Q: What does RPBE on rescaled r²SCAN geometries give for a suspended (100)-oriented film, 0.44 nm in thickness, of TaN (Fm3̄m, #225) (2-atomic-layer-thick film) (remark: this method missed its lab check on elements' work functions)?
A: The work function is 3.20 eV.

Task: estimate the RPBE on rescaled r²SCAN geometries result for an isolated [001] wire in vacuum, 0.43 nm in diameter, of TiSi₂ (Fddd, #70) (bulk lattice parameters ordered a < b < c, periodic unit Ti₃Si₆ with 9 atoms) (remark: this method missed its lab check on elements' work functions; partly reconstructed from the ideal cut; counted from a Fermi level inside its gap).
Answer: work function 4.11 eV

Task: estimate the rev-vdW-DF2 result for O* adlayer on Al/Cu-terminated θ-CuAl₂(101) (slab cell with a surface area of 1.41 nm²) (remark: the surface itself rearranges; may be far too high, as forms that rebuild the surface were set aside; the thin slab's top layer has slid).
Answer: work function at a coverage of 13.5 per nm² 4.79 eV and Δq_Bader per adsorbate (mean, negative for electron gain) at 13.5 nm⁻² -1.66 e

Task: estimate the PBEsol on rescaled r²SCAN geometries result for a suspended (110)-oriented film, 0.42 nm in thickness, of AuAl₂ (Fm3̄m, #225) (2-atomic-layer-thick film) (remark: this method missed its lab check on elements' work functions).
Answer: work function 4.50 eV